Calculated properties

Ba2FeGe2O7 (P-42_1m) | HISS (remark: doubtful) | theoretical largest energy gap near the Fermi level 3.374 eV
K2VBr6, slab model of the (111) surface, about 12 Å thick (on the ordered crystal's own axes), with Ag for the outermost K | HSE12s | largest local magnetic moment (spin contribution) 1.093 μB